First-principles data

Compound	Space group	Functional	Remark	Formation energy per atom [eV per atom]
In2Al3AsBi4	R3m	DFT-r2SCAN	-	-0.09
MgAg6Al	P4/mmm	DFT-PBEsol	-	-0.13
V2CrRh5	Cm	DFT-PBEsol	-	-0.29
CeNiAl	#189	DFT-r2SCAN	-	-0.55
Sb3Al2P3As2	R3m	DFT-PBEsol	-	0.01
Cu9Zn2	#12	DFT-HSE06	doubtful: it includes the strain energy of another functional's geometry	-0.05
C8H21NO4S	#2	vdW-DF	doubtful: it includes the strain energy of another functional's geometry	-0.39
Al4B3P7	#44	DFT-PBEsol	-	-0.31
MgZn2Cl6	#12	DFT (LDA)	doubtful: it includes the strain energy of another functional's geometry	-1.66
Bi3Sb2S2	#12	BEEF-vdW	-	-0.11
Ga3Al4P6As	#160	optB88-vdW	doubtful: it includes the strain energy of another functional's geometry	-0.58
Mn2MoN	#187	N12	-	-0.15
HgZn7S6Se2	#156	PBEsol+D3(BJ)	-	-0.75
Ta2FeIr2CoAl2	#115	MACE-MPA-0 (machine-learned potential)	doubtful: it relaxed to a cell whose proportions differ from the given one's by over 8%	-0.60
Y4Ag2InGa	R-3m	PET-OMat-S (machine-learned potential)	-	-0.47
Ag5RhPt2	#156	r²SCAN-L	doubtful: it includes the strain energy of another functional's geometry	0.06